First-principles data

tetragonal Ge5STe4 (I4/mmm) / PET-MAD-S 1.6 (machine-learned potential) / lowest optical phonon at the zone centre (negative if imaginary): -154.1 cm⁻¹
TlAlBi2 (P4/mmm) / PET-MAD-S 1.6 (machine-learned potential) / lowest optical phonon at the zone centre (negative if imaginary): 23.65 cm⁻¹
GeSSe, sheet, on the lattice of SnSSe / DFT-PBEsol / lowest optical phonon at the zone centre (negative if imaginary): 128.4 cm⁻¹
monoclinic Tl6ClBr5 (C2/m) / SevenNet-l3i5 (machine-learned potential) / lowest optical phonon at the zone centre (negative if imaginary): -33.25 cm⁻¹
cubic ZrZn3 (Fm-3m) / PET-MAD-S 1.6 (machine-learned potential) / lowest optical phonon at the zone centre (negative if imaginary): 141.8 cm⁻¹
monoclinic As2Se3 (C2/m), biaxially strained by -1% in the (100) plane / PET-OMat-S+D3(BJ) (machine-learned potential) / lowest optical phonon at the zone centre (negative if imaginary): 56.77 cm⁻¹
hexagonal TaSi (P6_3/mmc), external pressure of 1.5 GPa / optB88-vdW / lowest optical phonon at the zone centre (negative if imaginary): 67.04 cm⁻¹
tetragonal Ca2MoWO8 (I-4) / PET-MAD-S 1.6 (machine-learned potential) / lowest optical phonon at the zone centre (negative if imaginary): 97.07 cm⁻¹
tetragonal PtH4 (I4_1md), biaxially strained by -1% in the (001) plane / PET-OMAD-S (machine-learned potential) / lowest optical phonon at the zone centre (negative if imaginary): 112.2 cm⁻¹
trigonal Sn3Ge3Si2 (P3m1) / SevenNet-0 (machine-learned potential) / lowest optical phonon at the zone centre (negative if imaginary): 31.78 cm⁻¹
cubic Al3GaP4 (P-43m), +1.5% [001] uniaxial strain / DFT-PBEsol / lowest optical phonon at the zone centre (negative if imaginary): 113.3 cm⁻¹ / mean electronic relative permittivity: 8.911 / long-wavelength refractive index (mean over directions): 2.985
alpha′-Ag3In (Pm-3m) / DFT-PBE / lowest optical phonon at the zone centre (negative if imaginary): 85.10 cm⁻¹
Ta3NbS8, free-standing 2D crystal, in-plane strain: +3%, biaxial / PET-MAD-S 1.6 (machine-learned potential) / lowest optical phonon at the zone centre (negative if imaginary): 78.40 cm⁻¹
orthorhombic PbHg2ZnTe4 (Pmm2) / SevenNet-0 (machine-learned potential) / lowest optical phonon at the zone centre (negative if imaginary): 17.08 cm⁻¹
TiO2-II, -1.5% [001] uniaxial strain / SevenNet-l3i5+D3(BJ) (machine-learned potential) / lowest optical phonon at the zone centre (negative if imaginary): 132.3 cm⁻¹
tetragonal Zr4H5 (P-42m) / PET-OMat-S (machine-learned potential) / lowest optical phonon at the zone centre (negative if imaginary): 140.2 cm⁻¹
trigonal CdHgTe2 (P3m1), biaxially strained by -1% in the (0001) plane / DFT-PBEsol / lowest optical phonon at the zone centre (negative if imaginary): 22.06 cm⁻¹
WPtS2Te2 (Cm) / PET-MAD-S 1.6 (machine-learned potential) / lowest optical phonon at the zone centre (negative if imaginary): 54.23 cm⁻¹
K2HgSiSe4 (I-4) / PET-MAD-S 1.6 (machine-learned potential) / lowest optical phonon at the zone centre (negative if imaginary): 23.41 cm⁻¹
monoclinic Bi4NO4Br (C2/m) / SevenNet-0 (machine-learned potential) / lowest optical phonon at the zone centre (negative if imaginary): -183.0 cm⁻¹
cubic GeSi7 (P-43m), +2% [111] uniaxial strain / DFT-PBE / lowest optical phonon at the zone centre (negative if imaginary): 120.5 cm⁻¹
orthorhombic Mg5ZnP2BiAs (Amm2) / PET-MAD-S 1.6 (machine-learned potential) / lowest optical phonon at the zone centre (negative if imaginary): -104.1 cm⁻¹
tetragonal La3Ge2N3O4 (I-4m2) / SevenNet-0 (machine-learned potential) / lowest optical phonon at the zone centre (negative if imaginary): -102.4 cm⁻¹
trigonal CdZnSe2 (P3m1) / DFT-r2SCAN / lowest optical phonon at the zone centre (negative if imaginary): 42.43 cm⁻¹